1. the reaction COOH* → CO* + OH* on Si-terminated ZrSi2(021) (axes c < a < b): harmonic transition-state theory on RPBE//rev-vdW-DF2 (remark: the barrier may be too low, as DFT didn't follow the whole path) log10 of the forward rate constant in s⁻¹ at 200 °C 7.2, log10 of the forward rate constant in s⁻¹ at 300 °C 8.4, log10 of the forward rate constant in s⁻¹ at 400 °C 9.4, lg(k_rev/s⁻¹) at 300 °C, site-normalised, unit coverages 1.1
2. pristine GaN(101̄0), surface Ga atom (bonded to 3 N, and to C of the adsorbate; 0.1 Å above the adsorbate-free surface's top heavy atom; one of 2 alike) beside reacted GaMe3 (split into CH3Ga (on Ga and N) and 2 × CH3 (on Ga)), 1.01 nm⁻² coverage: r²SCAN ΔSCF on r²SCAN+rVV10 geometries (remark: its lab check passed, but had no case like this; other products may be lower) ΔBE(Ga 2p3/2) vs. the substrate peak -0.03 eV, initial-state component of the Ga 2p3/2 binding energy shift with respect to the substrate line -0.12 eV, final-state term of ΔE_B(Ga 2p3/2) relative to the substrate peak 0.09 eV
3. vacancy-mediated diffusion of substitutional Cl paired with a vacancy on the Al sublattice along the Σ3 (112)[11̄0] symmetric tilt boundary of CsCl-type NiAl: DFT-PBEsol (remark: not checked against measurements; the defect's lowest form includes an antisite, and might come apart) defect segregation energy with respect to bulk NiAl (negative = bound) -1.23 eV
4. oxygen vacancy near the HfSiO₄/Si(001) interface, 2.7 Å into the amorphous HfSiO4 from interface 1, the upper (001) face of Si against HfSiO4, total charge +1, reaction: H in the O vacancy → the vacancy + H on a nearby anion: DFT-r2SCAN (remark: one path at one site in one model; not checked against measurements) barrier for the forward reaction 1.92 eV
5. diamond(111), with one H on each top C atom, after adsorbing 1.1 O per nm², reaction O(g) → O(surface), surface area of 0.88 nm² per cell: rev-vdW-DF2//r²SCAN+rVV10 (remark: r2SCAN+rVV10 missed its lab check on metals) cumulative average reaction energy up to this coverage, starting from zero -4.70 eV
6. indium zinc oxide (amorphous, 5 In per 1 Zn), O atom (bonded to 3 In; to 4 In without the defect; 1.62 Å from the defect) at interstitial H (charge +1; as a hydroxyl; nearest metals Zn at 2.4 Å, In at 2.6 Å, In at 2.7 Å, In at 2.8 Å and Zn at 2.8 Å): HSE06 on r²SCAN geometries (remark: such values missed their lab check; a learned potential made the glass) ¹⁷O C_Q 4.12 MHz
7. α-cristobalite SiO₂(101) surface with 4.9 single silanol groups per nm², band of the O-H stretch of hydrogen-bonded OH bonded to Si (one mode per cell) at the reacting site before the step O-MoOCl3* + H → O-MoOCl2* + HCl (earlier: MoOCl4 binds at O-H and loses Cl as HCl), in-plane cell area of 1.6 nm²: DFT-PBEsol (remark: not checked against measurements) infrared band strength per cell for out-of-plane polarisation 190 km/mol
8. cubic AsB, Ag substitutional on B (Ag_B): r²SCAN with HSE06 band edges ZPL for capture of a valence-band hole (initial charge state -1) 0.95 eV, lattice relaxation energy for hole capture by the -1 charge state 0.09 eV, ⟨ħω⟩ (h⁺ capture, initial q = -1) 70 meV, lower bound on the electron–phonon coupling strength (Huang–Rhys S) for hole capture at defect charge -1 1.2, classical barrier ΔE_b for non-radiative hole capture in the -1 charge state 2.19 eV, FWHM at 300 K of the luminescence from hole capture by a centre of charge -1 0.19 eV
9. amorphous Ga-Zn oxide (Ga:Zn = 2:1), O atom (bonded to 2 Ga and 1 Zn; 2.58 Å from the defect) at an O vacancy (charge +2; the missing O was bonded to 2 Ga and 2 Zn; nearest metals Ga at 2.1 Å, Ga at 2.3 Å, Zn at 2.4 Å, Zn at 2.7 Å and Ga at 3.6 Å): HSE06 on r²SCAN geometries (remark: such values missed their lab check; a learned potential made the glass) ¹⁷O C_Q 5.57 MHz
10. N₂OSi₂, Si recoil, sinoite structure, c < b < a, PKA bonded to 3 N and 1 O, 200-atom cell, 0 K, recoil along [0.15 0.22 -1], 48° from the nearest bond direction, impact parameter 0.8 Å to the N atom 3.1 Å ahead: r²SCAN molecular dynamics (remark: not checked against measurements) excess energy of the relaxed damaged cell over the undamaged cell following a recoil of 61.6 eV 6.67 eV
11. bcc W Σ5 (310)[001] symmetrical tilt grain boundary containing O, solute in interstitial positions, 6.3 per nm² of boundary area: PBEsol with spin–orbit coupling + Landauer transport (remark: the same calculation in r2SCAN missed its lab check on pure metals' clean boundaries; the solute changed the boundary's structure; may not be converged) Δγ_GB (specific resistance change from the clean GB) 0.89 fΩ m², area-specific resistance 2.13 fΩ m², mean electron reflectivity 63.2 %, areal Landauer conductance 0.2969 ×10¹⁵ S/m²
12. rutile O₂Ti [P4₂/mnm], H–Al complex (Hᵢ–Al_Ti), charge -1, spin 1/2, about C1 symmetry, nucleus: Ti with 6 O at 1.87 to 2.05 Å, 2.89 Å from the atom with the most spin: PBEsol on HSE06 geometries (remark: hardly checked against measurements for such a metal; much of the isotropic part may be the PAW potential's error; the orbital term is left out, and may be large) ⁴⁷Ti Fermi contact term a_iso 2.74 MHz
13. β-Si₃N₄(0001) with 6.0 NH₂/nm² and 6.0 NH/nm², band of the wag of NH2 bonded to Hf and Si (the 2nd highest in wavenumber of 3 such; one mode per cell) at the reacting site after the step N-H* + HfCl4 → N-HfCl3* + HCl, in-plane cell area of 1.5 nm²: DFT-PBEsol (remark: not checked against measurements; the product may have lower forms; rough, from few k-points) per-cell infrared absorption intensity summed over x and y in the surface plane 510 km/mol
14. O_i point defect near the interface of a-HfO₂ on a-InGaZnO₄, 6.1 Å into the amorphous InGaZnO4 from interface 1, bonded to 1 In + 1 O + 1 Zn at charge 0, bonded to 3 Ga + 1 In at charge -2: DFT-HSE06 (remark: one site in one model; one charge is only metastable; the glass itself may hold the carrier; this method missed its lab check) E(0/-1) − E_V, with E_V of amorphous InGaZnO₄ 2.68 eV, trap level (0/-1) below E_C of a-InGaZnO₄ -0.06 eV, E(0/-1) − E_V, with E_V of amorphous HfO₂ 2.45 eV, trap level (0/-1) below E_C of a-HfO₂ 3.11 eV
15. bare wurtzite ZnO(10-10), C atom (in C5HF6O2; bonded to H and 2 C) of reacted hexafluoroacetylacetone (enol) (split into C5HF6O2 (on Zn) and H (on O)), coverage 0.75 per nm²: PBEsol ΔSCF on r²SCAN+rVV10 geometries (remark: its lab check passed, but had no case like this; other products may be lower) C 1s binding energy (referenced to the vacuum level of the adsorbate-free surface, calibrated to one measured line) 289.87 eV
16. the aqueous cleavage of the Ge-O bond of Ge(OH)3-OSiH3 (a cluster model of SiGe's oxide) by HF, 4 further explicit waters, etchant at 1 mol/L, associative path: PBE0-D3(BJ)/SMD//B3LYP-D4 (remark: this method missed its lab check; the change with temperature is unreliable) log10 k (Eyring, per bond, k in s⁻¹, 80 °C, 1 M etchant) 5.3